Calculated properties

Within r²SCAN+rVV10, Cu(100) slab, initially bare, with S surface coverage of 7.9 atoms per square nanometre (1.01 nm² cell) (remark: from a provisional projection) is found to have an ICOHP_avg,before of retained Cu–Cu back bonds for surface Cu that ends up bonded to 2 added S of -0.91 eV and an average back-bond ICOHP to Cu after surface modification (unbroken bonds, surface Cu with 2 added S) of -0.73 eV.